Calculations on Cl_C–C_Si in 4H-silicon carbide (P63mc, #186) (4H polytype, charge +2, spin 1/2, on the hexagonal site of Si and the quasi-cubic site of C, about Cs symmetry, nucleus: C with 4 Si at 1.88 to 1.89 Å, 4.35 Å from the atom with the most spin, mean of 2 alike) with DD-PBE0 on HSE06 geometries yield a carbon-13 contact hyperfine coupling of 22.5 MHz, an anisotropic ¹³C HFC A_aniso (A∥ = A_iso + 2A_aniso) of 1.53 MHz and a Voronoi spin population of the atom of 0.017 electrons.
With HSE06 hybrid DFT, we obtain for Al on C's site next to O on C's site in C (Fd-3m) (charge -2, spin 1/2, about C1 symmetry, nucleus: C with 1 O at 1.29 Å and 3 C at 1.50 to 1.53 Å, 3.0 Å from the atom with the most spin) a carbon-13 contact hyperfine coupling of 26.9 MHz, an anisotropic ¹³C HFC A_aniso (A∥ = A_iso + 2A_aniso) of 4.49 MHz, a Voronoi spin population of the atom of 0.029 electrons, a s contribution to the site's PAW-sphere spin magnetisation of 0.004 electrons and an integrated p spin density inside the atomic PAW sphere of 0.017 electrons.